Computed values

DFT (PBEsol) predicts that CdMg2OTe2 (space group C222, orthorhombic) (remark: without LO-TO splitting) has a highest-frequency Γ mode without LO–TO splitting of 326 1/cm.